Calculated properties

When Ta3Mo2 in R-3m is calculated with r²SCAN+D3(BJ)-ATM, the DOS near EF (about ±0.4 eV) is 0.730 states/eV per atom.

We ran r2SCAN meta-GGA on Pt substituting for Rh (site 1 of 2) in Ti2CrRh2CoAl2 in P-4m2 (1 in 8) and found that its DOS near EF (about ±0.4 eV) is 0.590 states/eV per atom, its net spin magnetic moment per cell is 14.5 Bohr magnetons and its largest on-site spin moment is 2.410 Bohr magnetons.

We ran r2SCAN meta-GGA on Sc replacing Hf in HfTa5C6 in P-3m1 (1 out of 4) and found that its DOS near EF (about ±0.4 eV) is 0.285 states/eV per atom.

When Mg4AuCu in I422 is calculated with HSE06 hybrid DFT, the DOS near EF (about ±0.4 eV) is 0.309 states/eV per atom.

When Ru4BeSn7 in Cm (dopants on nearby sites) is calculated with HSE12s, the DOS near EF (about ±0.4 eV) is 0.425 states/eV per atom.

We ran DFT-LDA on MoSn4S10 in C2/m and found that its DOS near EF (about ±0.4 eV) is 0.351 states/eV per atom, its spin polarization near EF is 9.98 % and its largest on-site spin moment is 0.660 Bohr magnetons.

We ran DFT-LDA on TaTi2Fe in Ama2 and found that its DOS near EF (about ±0.4 eV) is 1.141 states/eV per atom.

When Hf replacing Ti in Ti2Co3Ni in R-3m (1 out of 8) is calculated with rev-vdW-DF2 (remark: doubtful: the cells may be in different spin or electronic states, so their differences needn't come from the stated change), the DOS near EF (about ±0.4 eV) is 1.421 states/eV per atom.

We ran HSE06 hybrid DFT on a neutral Cu vacancy (site 7 of 7) in Cu14AlSn in Amm2 (48-atom cell) and found that its DOS near EF (about ±0.4 eV) is 0.232 states/eV per atom.

When La replacing Sc in Sc4Ir7Ge6 in Im-3m (1 out of 8) is calculated with HISS, the DOS near EF (about ±0.4 eV) is 0.294 states/eV per atom.

When Hf2CSn in R-3m is calculated with r²SCAN+SOC, the DOS near EF (about ±0.4 eV) is 0.434 states/eV per atom.

When Hf3TiP5 in Cm is calculated with GGA-PBEsol, the DOS near EF (about ±0.4 eV) is 0.357 states/eV per atom and the enthalpy of mixing ΔH_mix from the I4/m end members Ti4P5 and Hf4P5 is 17.66 meV atom⁻¹.

We ran GGA-PBEsol on Sn replacing In in SrAu2In in R-3m (1 out of 8) and found that its DOS near EF (about ±0.4 eV) is 0.458 states/eV per atom.

When a neutral Ta vacancy (next to 4 Au, 4 Nb and 6 Ta) in Ta3Nb2Au in P4/mmm (24-atom cell) is calculated with mBEEF, the DOS near EF (about ±0.4 eV) is 0.966 states/eV per atom.

We ran HSE06 hybrid DFT on LaPtCu4 in F-43m and found that its DOS near EF (about ±0.4 eV) is 0.393 states/eV per atom.

When a neutral vacancy on the Ta sublattice (site 1 of 3) in Ta3Mo in Pmma (simulation box of 32 atoms) is calculated with r²SCAN+SOC, the DOS near EF (about ±0.4 eV) is 1.018 states/eV per atom.

When Ge replacing Ga in V6IrGa in Pm-3 (1 out of 4) is calculated with rMS-RPBEl, the DOS near EF (about ±0.4 eV) is 0.928 states/eV per atom.

We ran WC on Cd replacing Au in NiAu4Cu2 in I4/mmm (dopant: Cd, 25%) and found that its DOS near EF (about ±0.4 eV) is 0.436 states/eV per atom.

We ran r²SCAN+SOC on LaPdAgAl2 in Cmme and found that its DOS near EF (about ±0.4 eV) is 0.620 states/eV per atom.

When Ta3AlC2 MAX phase is calculated with TM, the DOS near EF (about ±0.4 eV) is 0.186 states/eV per atom.

We ran DFT-LDA on Y10In3Sn3 in P-62m and found that its DOS near EF (about ±0.4 eV) is 0.931 states/eV per atom.

We ran v2-sregTM on MAX-phase niobium gallium carbide and found that its DOS near EF (about ±0.4 eV) is 0.399 states/eV per atom.

We ran HISS on Y3Pd2 in R-3 and found that its DOS near EF (about ±0.4 eV) is 0.778 states/eV per atom.

We ran HSE06 hybrid DFT on a neutral vacancy on the Pt sublattice in HfRhPtZn in I-4m2 (simulation box of 32 atoms) and found that its DOS near EF (about ±0.4 eV) is 0.275 states/eV per atom.